First-principles data

With r²SCAN, we obtain for Ga diffusion along the Σ11 (113)[1-10] symmetric tilt grain boundary in fcc Cu (remark: this method missed its lab check) a migration barrier of the pair of substitutional Ga and a vacancy on Cu sites (along [1-10]) of 0.38 eV, a migration barrier of the pair of substitutional Ga and a vacancy on Cu sites (along [33-2]) of 0.86 eV, a migration barrier of the Ga interstitial or interstitialcy (along [1-10]) of 0.62 eV and a migration barrier of the Ga interstitial or interstitialcy (along [33-2]) of 0.84 eV.